First-principles data

Formula	Symmetry	Case	Functional	Remark	Result
wurtzite AlN with 12.5% Zn and 12.5% Ge on the cation sublattice	-	σ = 0, Al36Zn6Ge6N48 SQS (one configuration), lowest path found for P reversal of 48 f.u., no constraint on the path	PBEsol	not checked against measurements	ferroelectric switching energy barrier 86.4 meV per formula unit
3R-molybdenum disulfide	R3m, #160	molybdenum-site gold	DD-RSH-CAM	-	nearest-neighbour distance dNN of Au (neighbour: S), charge 0 2.36 Å; Au dopant offset from the lattice site at q = 0 0.50 Å; nearest-neighbour distance dNN of Au (neighbour: S), charge -1 2.34 Å; Au dopant offset from the lattice site at q = -1 0.57 Å; nearest-neighbour distance dNN of Au (neighbour: S), charge -2 2.33 Å; Au dopant offset from the lattice site at q = -2 0.60 Å